## α-cristobalite SiO2(101) with 4.9 single silanols per nm², reaction O-BCl2* + H2O2 → O-BCl(OOH)* + HCl (co-reactant's ligand exchange; following O-H* + BCl3 → O-BCl2* + HCl; the grafted B is bonded to one O of the surface), 1.63 nm² cell
r2SCAN+rVV10 results
top of the slab's occupied states referenced to vacuum after the step once any gaseous product has left: -7.32 eV
vacuum-aligned lowest empty level of the slab after reaction and purge of any gaseous product: -1.81 eV
difference in surface-normal dipole per cell, reacted surface without any gaseous product minus the step's starting surface (positive towards the vacuum): -0.07 e Å